Computed values

1. bare Ru(0001), reaction RuO4 → RuO4* (between the inhibitors) at a full inhibitor layer of butanal (bound by butanal → C4H7O* + ½ H2; 3.8 per nm²), 1.57 nm² cell, gas at 10 Pa: transition-state theory on r2SCAN+rVV10 (remark: not checked against measurements; from a constrained structure, not a true saddle; the adsorbed precursor is ionized, so this holds only at about one per cell; the inhibitors move aside, over an unknown barrier; the top may be a constrained point on the way into the layer; with estimated vibrations) base-10 logarithm of the per-site net rate in s⁻¹ at 150 °C, assuming no competing reactions 4.3, base-10 logarithm of the per-site net rate in s⁻¹ at 250 °C, assuming no competing reactions 4.2, base-10 logarithm of the per-site net rate in s⁻¹ at 350 °C, assuming no competing reactions 4.0
2. OH-terminated amorphous SiO2 (4.1 OH nm⁻²), reaction Ru(tmm)(CO)3 → Ru(tmm)(CO)2* + CO (Ru(tmm)(CO)3 = tricarbonyl(trimethylenemethane)ruthenium) at a full inhibitor layer of tris(dimethylamino)(methyl)silane (bound by SiMe(NMe2)3 + H* → SiC5H15N2* + C2H7N; 1.4 per nm²), less one molecule per cell,, in-plane cell area 1.45 nm², pressure of the gas 10 Pa: transition-state theory on HSE06-D3(BJ)//r2SCAN+rVV10 (remark: not checked against measurements; an unconfirmed saddle; one patch of a glass that a learned potential made; the slab has a lower form; with estimated vibrations) base-10 logarithm of the per-site net rate in s⁻¹ at 150 °C, assuming no competing reactions -14.6, base-10 logarithm of the per-site net rate in s⁻¹ at 250 °C, assuming no competing reactions -12.2, base-10 logarithm of the per-site net rate in s⁻¹ at 350 °C, assuming no competing reactions -10.5
3. bare C54-TiSi2(001), reaction Ru(tmm)(CO)3 → Ru(tmm)(CO)2* + CO* (Ru(tmm)(CO)3 = tricarbonyl(trimethylenemethane)ruthenium) at a full inhibitor layer of acetylacetone (enol) (bound by Hacac → C5H7O2* + H*; 2.6 per nm²), 1.57 nm² cell, gas at 10 Pa: transition-state theory on r2SCAN+rVV10 (remark: not checked against measurements; a higher saddle may lie on the way; from a constrained structure, not a true saddle; other bonds change too; the inhibitors move aside, over an unknown barrier; the product can fall back, so it assumes a further step that takes 1 s; the slab has a lower form; with estimated vibrations) base-10 logarithm of the per-site net rate in s⁻¹ at 150 °C, assuming no competing reactions -30.7, base-10 logarithm of the per-site net rate in s⁻¹ at 250 °C, assuming no competing reactions -27.7, base-10 logarithm of the per-site net rate in s⁻¹ at 350 °C, assuming no competing reactions -25.7
4. OH-terminated amorphous Al2O3 (7.2 OH nm⁻²), reaction MoCp2H2 → MoH(C5H5)2* + H* (MoCp2H2 = bis(cyclopentadienyl)dihydridomolybdenum), in-plane cell area 1.11 nm², pressure of the gas 10 Pa: transition-state theory on rev-vdW-DF2//r2SCAN+rVV10 (remark: this method missed its lab check on sticking probabilities; one patch of a glass that a learned potential made; the product can fall back, so it assumes a further step that takes 1 s; the slab has a lower form; with estimated vibrations) base-10 logarithm of the per-site net rate in s⁻¹ at 150 °C, assuming no competing reactions -23.5, base-10 logarithm of the per-site net rate in s⁻¹ at 250 °C, assuming no competing reactions -21.7, base-10 logarithm of the per-site net rate in s⁻¹ at 350 °C, assuming no competing reactions -20.4, base-10 logarithm of the per-site net rate in s⁻¹ at 450 °C, assuming no competing reactions -19.5